Computed values

At the PBE level, tetragonal ordered GaSb₀.₂₅As₀.₅P₀.₂₅ [P-42m] shows an a of 5.818 Å, a c-axis length of 5.796 Å, a ρ of 4.921 g/cm^3 and an average distance from each atom to its closest neighbor of 2.478 Å.

According to r2SCAN+D4, orthorhombic Cu₂SeBr₂ [Pmmm] (on the lattice of Cu2SBr2) has a D(E) averaged from about 0.2 eV below to about 0.2 eV above E_F of 0.780 states/eV per atom.